DFT results

Crystal, Symmetry, System, Functional, Mean atomic volume [Å³ per atom]
orthorhombic Al4ZnAg2Pd, "Amm2, No. 38", (010) plane strained biaxially by +0.8%, WC, 15.8
trigonal Al2PSb, "P3m1, No. 156", -2% uniaxial strain parallel to [11-20], CHGNet 0.3.0 (machine-learned potential), 24.4